compound & case & theory & remark & result \\
\hline
BAs (110) with a MgB₂ (101̄0) overlayer & - & r2SCAN+rVV10 & - & shortest interfacial contact distance 1.66 Å; dipole potential step across the interface -0.45 eV \\
Ta₂AlC on O-terminated diamond (100) & - & r2SCAN with HSE06 band edges & this method failed its lab check & n-type Schottky barrier 2.86 eV; p-type Schottky barrier 2.44 eV \\
largely disordered TaTl on amorphous HfO2 with 7 O/nm² between them & - & r2SCAN & a learned potential made the glass; this method failed its lab check & WF_eff 4.331 eV \\
MoTe₂ monolayer on a RuO₂ (110) electrode & - & r2SCAN+rVV10 with HSE06 band edges & this method failed a lab check: a barrier's change between two contacts, against spectra & n-type Schottky barrier 1.061 eV; p-type Schottky barrier 0.314 eV \\
4H-SiC channel with a Si₀.₆Ga₀.₄O₁.₈ dielectric & - & r2SCAN with hybrid band edges & a learned potential made the glass & band offset VBM(4H-SiC) − VBM(Si₀.₆Ga₀.₄O₁.₈) 3.306 eV \\
Be₂C (111) with a Ta₂C (0001) overlayer & - & r2SCAN+rVV10 & - & shortest interfacial contact distance 2.42 Å; dipole potential step across the interface 1.79 eV \\
NbB on Ga2AsP(001) & - & r2SCAN with HSE06 band edges & this method failed its lab check & n-type Schottky barrier 0.92 eV; p-type Schottky barrier 0.89 eV \\
cubic CdS (110)/ThNiSn (110) heterojunction & - & r2SCAN+rVV10 with HSE06 band edges & - & band offset VBM(CdS) − VBM(ThNiSn) -1.83 eV; band offset CBM(CdS) − CBM(ThNiSn) 0.05 eV \\
P4/mmm SrNb4O6(001) on P-4m2 InGaAs2(001) [zincblende (100)] & - & r2SCAN+rVV10 with HSE06 band edges & this method failed a lab check: a barrier's change between two metals on one substrate & n-type Schottky barrier -0.30 eV; p-type Schottky barrier 0.86 eV \\
TaIr₃ (100)/TiO₂ (112) (I4₁/amd) contact & - & r2SCAN+rVV10 with HSE06 band edges & this method failed a lab check: a barrier's change between two metals on one substrate & n-type Schottky barrier 0.82 eV; p-type Schottky barrier 2.77 eV \\
Sr₂PdO₃ (001) with a HfTe₅ (010) overlayer & - & r2SCAN+rVV10 & - & shortest interfacial contact distance 3.20 Å; dipole potential step across the interface 1.62 eV \\
Li₂O (111) with a PtF₄ (100) overlayer & - & r2SCAN+rVV10 & - & W_sep 1.28 J/m2; shortest interfacial contact distance 1.90 Å; dipole potential step across the interface 5.63 eV \\
Se in place of Ge or Si at the interface of Ge on Si(001) & 0.84×10¹⁴ per cm² & r2SCAN & - & energy change on moving the impurity from bulk silicon to the interface 0.08 eV; energy change on moving the impurity from bulk germanium to the interface -0.09 eV \\
MgV₂O₆ (001) with a LaPt₂ (111) overlayer & - & r2SCAN+rVV10 & this method failed a lab check: work of separation & W_sep 3.02 J/m2 \\
Cu₂HgGeS₄ (110) with a CuAl₂ (101) overlayer & - & r2SCAN+rVV10 & - & shortest interfacial contact distance 2.24 Å; dipole potential step across the interface -0.73 eV \\
AlP (111)A with an Ag₂ZnSiS₄ (010) overlayer & - & r2SCAN+rVV10 & - & W_sep 1.33 J/m2; shortest interfacial contact distance 2.28 Å; dipole potential step across the interface 0.84 eV \\
interstitially incorporated H at the SiO₂/Si(110) boundary, abrupt interface structure & at a coverage of 1.59 × 10¹⁴ atoms cm⁻² & HSE06 & another sort of site lies lower; a nearly equal site gives another shift; an idealized interface; this method failed its lab check & energy change on moving the impurity from bulk silicon to the interface -0.23 eV \\
Te (101̄0) with an Al₂TiO₅ (010) overlayer & - & r2SCAN+rVV10 & - & W_sep 0.29 J/m2; shortest interfacial contact distance 2.94 Å; dipole potential step across the interface 0.16 eV \\
GaAs channel with a Ga₀.₇Y₀.₃O₁.₅ dielectric & - & dielectric-dependent PBE0 & a learned potential made the glass; this method failed its lab check & calculated energy gap of the insulator 5.211 eV \\
In₀.₀₆₂₅Al₀.₇₅Ga₀.₁₈₇₅N/Al₀.₃₁₂₅Ga₀.₆₈₇₅N heterojunction, strained to GaN (0001) & - & HSE06 with spin–orbit coupling & this method failed a lab check: barrier for holes & band offset VBM(In₀.₀₆₂₅Al₀.₇₅Ga₀.₁₈₇₅N) − VBM(Al₀.₃₁₂₅Ga₀.₆₈₇₅N) -0.209 eV \\
CuZn (110) on diamond-structured C (110) & - & r2SCAN+rVV10 & this method failed its lab check & W_sep 3.02 J/m2; W_adh (upper limit 2 × metal surface energy) 3.02 J/m2; Young contact angle θ_Y 30 ° \\
P6/mmm YSi2(10-10) on F-43m ZnTe(100) & - & r2SCAN+rVV10 & - & shortest interfacial contact distance 2.38 Å; dipole potential step across the interface -0.23 eV \\
Zn₂SnO₄ (010) [spinel (110)]/Te (101̄0) heterojunction & - & r2SCAN+rVV10 with HSE06 band edges & - & band offset VBM(Zn₂SnO₄) − VBM(Te) -2.37 eV; band offset CBM(Zn₂SnO₄) − CBM(Te) 0.03 eV \\
amorphous Zr0.8Si0.2O1.71N0.19 on 4H-SiC & - & r2SCAN with hybrid band edges & a learned potential made the glass; this method failed a lab check: barrier for electrons & band offset CBM(Zr₀.₈Si₀.₂O₁.₇₁N₀.₁₉) − CBM(4H-SiC) 0.387 eV \\
CoSi on Si (110), with segregated As & - & r2SCAN & - & interface energy per unit area 1.54 J/m2 \\
CoSi₂ (110) with an AlGaN₂ (100) overlayer, which rearranged & - & r2SCAN+rVV10 & this method missed its lab check & normal component of the film's electronic dielectric tensor 4.76 \\
In₀.₈₇₅Ga₀.₁₂₅P/InAs₀.₈₇₅P₀.₁₂₅ heterojunction, strained to In₀.₆₈₇₅Al₀.₃₁₂₅As (001) & - & HSE06 with spin–orbit coupling & - & band offset CBM(InAs₀.₈₇₅P₀.₁₂₅) − CBM(In₀.₈₇₅Ga₀.₁₂₅P) -0.417 eV; band offset VBM(In₀.₈₇₅Ga₀.₁₂₅P) − VBM(InAs₀.₈₇₅P₀.₁₂₅) -0.351 eV; calculated E_g(In₀.₈₇₅Ga₀.₁₂₅P) 1.203 eV; calculated E_g(InAs₀.₈₇₅P₀.₁₂₅) 0.436 eV \\
Te (101̄0)/AgScO₂ (011̄2) heterojunction & - & r2SCAN+rVV10 with HSE06 band edges & - & band offset VBM(Te) − VBM(AgScO₂) 1.57 eV; band offset CBM(Te) − CBM(AgScO₂) -1.54 eV \\
MgB₂ on InGaAs₂ (110) & - & r2SCAN with HSE06 band edges & this method failed its lab check & n-type Schottky barrier -0.04 eV; p-type Schottky barrier 0.55 eV \\
Mo (110) on La-terminated La₂SiO₅ (010) & - & r2SCAN+rVV10 & - & interfacial separation 1.91 Å \\
ZrVSi on AlN (0001̄) & - & r2SCAN with HSE06 band edges & this method failed its lab check & n-type Schottky barrier 2.63 eV; p-type Schottky barrier 2.98 eV \\
RuAl (110) with a SiO₂ (001) (P4₁2₁2) overlayer & - & r2SCAN+rVV10 & this method missed its lab check & out-of-plane static permittivity of the film's bulk crystal 3.85; bulk-crystal electronic permittivity of the film material in the film's out-of-plane direction 2.24 \\